Computed values

* (100) Ba3In2O5F2 surface (I4/mmm, tetragonal), Ba3In2O5F2-terminated, with Ba3In2O5F2 beneath: r2SCAN surface energy σ 0.86 J/m²
* (110) δ′-dititanium nitride surface (I41/amd, tetragonal), terminated by half a layer of Ti2N, with Ti2N beneath: r2SCAN surface energy σ 2.79 J/m²
* BaFeSi4O10 (P21212), (001) surface, ending in Ba over 2 O: r2SCAN+U surface energy σ 0.54 J/m²
* (100) cubic silicon diarsenide surface, As-terminated, with Si beneath: r2SCAN surface energy σ 0.37 J/m²